Calculated properties

At the r²SCAN level, AlN:Mg,Ta (25 and 12.5 cat%, respectively), layered hexagonal structure with the layers fixed flat (Al30Mg12Ta6N48 SQS supercell, one configuration, coherent with wurtzite (0001) at -3% biaxial strain) (remark: not checked against measurements) shows a total energy relative to the wurtzite-structure film of 460.4 meV per formula unit.
According to r²SCAN+rVV10, layered hexagonal phase of Al0.75Sc0.25N with silicon on 6.25% of the cation sites and a compensating cation-vacancy concentration of 2.08% of those sites, constrained to stay flat (Al32Sc12Si3N48 SQS supercell, one configuration, coherent with wurtzite (0001) at -1% biaxial strain) (remark: not checked against measurements) has a total energy relative to the wurtzite-structure film of 348.5 meV per formula unit.
At the HSE06 on r²SCAN+rVV10 geometries level, AlN:Mg,Ti (16.7 and 16.7 cat%, respectively), layered hexagonal structure with the layers fixed flat (Al32Mg8Ti8N48 SQS supercell, one configuration, coherent with wurtzite (0001) at +2% biaxial strain) (remark: not checked against measurements) shows a total energy relative to the wurtzite-structure film of 126.0 meV per formula unit.
At the GGA-PBEsol level, planar-constrained hexagonal h-AlN with 8.33% of the cations replaced by Y (Al44Y4N48 SQS supercell, one configuration, coherent with wurtzite (0001) at +2% biaxial strain) (remark: not checked against measurements) shows a total energy relative to the wurtzite-structure film of 232.4 meV per formula unit.
At the HSE06 on r²SCAN+rVV10 geometries level, planar-constrained hexagonal h-ZnO with 25% of the cations replaced by Be (Zn36Be12O48 SQS supercell, one configuration, coherent with wurtzite (0001) at +3% biaxial strain) (remark: not checked against measurements) shows a total energy relative to the wurtzite-structure film of 166.7 meV per formula unit.
According to r²SCAN+rVV10, AlN:Ca,Ti (16.7 and 16.7 cat%, respectively), layered hexagonal structure with the layers fixed flat (Al32Ca8Ti8N48 SQS supercell, one configuration, coherent with wurtzite (0001) at -3% biaxial strain) (remark: not checked against measurements) has a total energy relative to the wurtzite-structure film of 546.7 meV per formula unit.
At the r²SCAN level, layered hexagonal phase of Al0.75Sc0.25N with hafnium on 6.25% of the cation sites and a compensating cation-vacancy concentration of 2.08% of those sites, constrained to stay flat (Al32Sc12Hf3N48 SQS supercell, one configuration, coherent with wurtzite (0001) at -3% biaxial strain) (remark: not checked against measurements) shows a total energy relative to the wurtzite-structure film of 393.7 meV per formula unit.
According to r²SCAN, layered hexagonal (held flat) Al0.67Sc0.33N with Y on 16.7% of the cation sites (clamped to the wurtzite phase's (0001) plane at +3% biaxial strain, one quasi-random Al24Sc16Y8N48 cell) (remark: not checked against measurements) has a total energy relative to the wurtzite-structure film of 75.6 meV per formula unit.
At the HSE06 on r²SCAN+rVV10 geometries level, layered hexagonal (held flat) AlN with Mg on 8.33% of the cation sites and Hf on 8.33% of the cation sites (clamped to the wurtzite phase's (0001) plane at 0% biaxial strain, one quasi-random Al40Mg4Hf4N48 cell) (remark: not checked against measurements) shows a total energy relative to the wurtzite-structure film of 321.9 meV per formula unit.
According to GGA-PBEsol, AlN:Ca,Zr (16.7 and 16.7 cat%, respectively), layered hexagonal structure with the layers fixed flat (Al32Ca8Zr8N48 SQS supercell, one configuration, coherent with wurtzite (0001) at +1% biaxial strain) (remark: not checked against measurements) has a total energy relative to the wurtzite-structure film of 209.4 meV per formula unit.
At the r²SCAN+rVV10 level, GaN:Ca,Si (8.33 and 8.33 cat%, respectively), layered hexagonal structure with the layers fixed flat (Ga40Ca4Si4N48 SQS supercell, one configuration, coherent with wurtzite (0001) at +2% biaxial strain) (remark: not checked against measurements) shows a total energy relative to the wurtzite-structure film of 447.4 meV per formula unit.
At the HSE06 on r²SCAN+rVV10 geometries level, held-flat layered hexagonal AlN with O on the anion sublattice (6.25% of sites) and compensating vacancies on the cation sublattice (2.08% of sites) (clamped to the wurtzite phase's (0001) plane at -3% biaxial strain, Al47N45O3 cell) (remark: not checked against measurements) shows a total energy relative to the wurtzite-structure film of 650.1 meV per formula unit.